Simulation summary

Nb8Mn3Fe5 in Pm-3m, cubic | SevenNet-l3i5 (machine-learned potential) | enthalpy of formation: -0.13 eV atom⁻¹